DFT results

* AlCo2Ta2Sb (I-42d), at 300 K: r2SCAN meta-GGA frequency at which the normalised accumulated lattice thermal conductivity reaches 50% 69 cm-1, frequency at which the normalised accumulated lattice thermal conductivity reaches 90% 136 cm-1
* Ti7SiN8 (Fm-3m), at 300 K: r2SCAN meta-GGA frequency at which the normalised accumulated lattice thermal conductivity reaches 50% 91 cm-1, frequency at which the normalised accumulated lattice thermal conductivity reaches 90% 172 cm-1
* tin(IV) oxide (Pbcn), at 300 K: r2SCAN meta-GGA frequency at which the normalised accumulated lattice thermal conductivity reaches 50% 73 cm-1, frequency at which the normalised accumulated lattice thermal conductivity reaches 90% 177 cm-1
* SnZr2Ca3N6 (C2/m), at 600 K: r2SCAN meta-GGA frequency at which the normalised accumulated lattice thermal conductivity reaches 50% 79 cm-1, frequency at which the normalised accumulated lattice thermal conductivity reaches 90% 265 cm-1